Calculated properties

Within r2SCAN+rVV10, 121Sb Mössbauer spectroscopy of orthorhombic Ba₂AlBiSb (Pmmn) is found to have a Sb Mössbauer isomer shift with respect to InSb of 0.91 mm/s, an antimony nuclear quadrupole coupling e²Qq of -7.13 mm/s, a principal EFG component Vzz at the Sb site of 16.3 ×10²¹ V/m² and a ηQ(Sb) of 0.63.
tetragonal Ta₂Co (I4/mcm) was studied in r²SCAN, where its absolute value of the nuclear quadrupole coupling constant of cobalt equals 8.55 MHz and its highest pure quadrupole resonance frequency of cobalt equals 1.83 MHz.
Within r2SCAN+rVV10, orthorhombic RbLaHgS₃ (Cmcm) is found to have an absolute value of the nuclear quadrupole coupling constant of lanthanum of 23.7 MHz and a highest pure quadrupole resonance frequency of lanthanum of 4.71 MHz.
Within r²SCAN, orthorhombic SrZnHf₂N₄ (Cmcm) is found to have an elastic modulus c11 of 394 GPa, an elastic modulus c12 of 77.9 GPa, an elastic modulus c13 of 80.0 GPa, an elastic modulus c22 of 354 GPa, an elastic modulus c23 of 86.7 GPa and an elastic modulus c33 of 324 GPa.
Within r²SCAN, trigonal CaRh₂O₆ (P3̄1m) is found to have a volume per atom of 12.6 Å3/atom.
triclinic Na₂SO₄·8H₂O (P1̄) was studied in HSE, where its calculated Eg (direct) equals 7.22 eV and its calculated band gap with SOC equals 7.22 eV.
Ba2Au5Ge (Imm2) was studied in r²SCAN, where its ε2 at 3 eV excluding the intraband (Drude) term equals 9.9 and its ε2 at 5 eV excluding the intraband (Drude) term equals 5.3.
orthorhombic CaYCuSe₃ (Cmcm) was studied in r²SCAN, where its principal EFG component Vzz at the Cu site equals 1.13 ×10²¹ V/m², its ηQ(Cu) equals 0.38, its absolute value of the nuclear quadrupole coupling constant of copper equals 6.02 MHz and its highest pure quadrupole resonance frequency of copper equals 3.08 MHz.
Within r2SCAN+U+rVV10, triclinic TlSrFe₂Br₈ (P1) is found to have a 6s orbital population per Tl atom (occupied states) of 2.0, a barycentre of the filled part of the Tl 6s band referenced to the valence band edge Ev of -4.04 eV, a 6p orbital population per Tl atom (occupied states) of 0.8, a 3d orbital population per Fe atom (occupied states) of 6.1, a barycentre of the filled part of the Fe 3d band referenced to the valence band edge Ev of -5.02 eV and a 4p orbital population per Br atom (occupied states) of 5.5.
triclinic Cu₂NiPSe₄ (P1) was studied in r²SCAN, where its density of states at the Fermi energy equals 0.12 per eV per atom.
orthorhombic Ba₂MnS₄ (Pnma) was studied in r2SCAN+rVV10, where its calculated band gap equals 0.00 eV.
Ba6AuN (P-31m) was studied in r2SCAN+rVV10, where its principal EFG component Vzz at the Ba site equals -11.1 ×10²¹ V/m², its ηQ(Ba) equals 0.74, its absolute value of the nuclear quadrupole coupling constant of barium equals 63.4 MHz, its highest pure quadrupole resonance frequency of barium equals 34.5 MHz, its principal EFG component Vzz at the N site equals -0.18 ×10²¹ V/m² and its ηQ(N) equals 0.00.
orthorhombic Sr₃Pd₂Au₂Ge₄ (Immm) was studied in r²SCAN, where its 4p orbital population per Ge atom (occupied states) equals 3.3 and its occupied Ge 4p band centre relative to EF equals -2.68 eV.
Ca4Mg3H14 (P-62m) was studied in r²SCAN, where its m*_DOS (electrons) equals 3.0 mₑ, its CB effective density of states at 300 K equals 1.3e+20 cm^-3, its energy offset of the second conduction band from the first equals 0.00 eV, its effective hole mass equals 1.3 mₑ, its valence band DOS mass equals 1.6 mₑ and its effective DOS Nv (T = 300 K) equals 5.1e+19 cm^-3.
Within r2SCAN+rVV10, SrCa3Se4 (P4/mmm) is found to have an in-plane (ab) electron effective mass of 0.39 mₑ and a me*[001] of 0.41 mₑ.
Within r2SCAN+U, Mg2MnSbO6 (P1) is found to have a linear pressure coefficient of Eg of -7.9 meV/GPa, a calculated dE_g/d ln V of 1.30 eV, a calculated rate of change of the minimum vertical gap with the natural logarithm of volume of 1.25 eV, a logarithmic volume derivative of the magnetic moment of 0.25 and a bulk modulus B of 165 GPa.